formula  symmetry  system  theory  E_form [eV atom⁻¹]
NiRuSi4  P4/nmm  superlattice period 2 + 2  PET-OMat-S (machine-learned potential)  -0.34